compound, symmetry, system, functional, result
Al5Pt2Ir3, #123, +1% biaxial strain in the (001) plane, DFT (r2SCAN), relative change in the (001) interplanar spacing -1.570 %
V2Mo5, C2/m, -, OFR2, density of states within about 0.2 eV of the Fermi energy 0.552 states/eV per atom
Cu6Ni, #166, -, DFT (PBEsol), density of states within about 0.2 eV of the Fermi energy 0.375 states/eV per atom
HfSr3GeO7, #107, -, MACE-MPA-0+D3(BJ) (machine-learned potential), second-order elastic constant C44 74.08 GPa; ν_VRH 0.251; aggregate compressional wave velocity VP 6.300 km/s; transverse wave speed cT in a polycrystalline solid 3.632 km/s; Debye characteristic temperature from elastic data 502.8 K
Pt2Ni3Co3, #160, -, BEEF-vdW, heat of formation 0.07 eV per atom
AsSeF, P21, -, r2SCAN+D3(BJ), lowest optical phonon frequency at Γ (imaginary shown as negative) 62.26 1/cm; mean high-frequency relative permittivity 5.940; polarization-averaged long-wavelength refractive index 2.437
SnIr, #221, -, DFT (r2SCAN), heat of formation 0.13 eV per atom
AlIn2N2As, #156, "+2% biaxial strain in the (0001) plane, other dimensions held", DFT (r2SCAN), mean biaxial stress (tension positive) 4.316 GPa